tetragonal BaBi2Zn2 [I4/mmm], P_{Bi} center, dopant: P, 25%; r²SCAN+D4 (remark: doubtful); near-Fermi-level density of states (DOS, window half-width ≈ 0.4 eV) 0.258 states/eV per atom
triclinic Ag17Cu3 [P1]; hybrid DFT (HSE06) (remark: doubtful); near-Fermi-level density of states (DOS, window half-width ≈ 0.4 eV) 0.213 states/eV per atom